First-principles data

Q: What does PBEsol give for Ca4Bi4O8IBr3 [Cm] (-1.5% isotropic strain within the (010) plane)?
A: The electron band mass is 0.62 m0.

Q: What does MN15-L give for CsTlIn2Cl4 [P2/m] (remark: doubtful)?
A: The electron band mass is 0.45 m0.

Task: estimate the PBEsol result for Ca3N2 (calcium nitride) [P6_3/mmc].
Answer: electron band mass 0.28 m0

Q: What does MVS give for K3TaSeTe3 [R3m]?
A: The electron band mass is 1.03 m0.

Q: What does PBEsol+D3(BJ) give for C10H8N2O2S [P-1] (remark: doubtful)?
A: The electron band mass is 4.67 m0.

Task: estimate the r²SCAN result for InGaTa2O8 [Cm] (remark: doubtful).
Answer: electron band mass 2.58 m0

Task: estimate the r²SCAN result for Pb5CdS3Te3 [P3m1].
Answer: electron band mass 0.28 m0

Q: What does WC give for BaCaBiBr [R-3m]?
A: The electron band mass is 0.21 m0.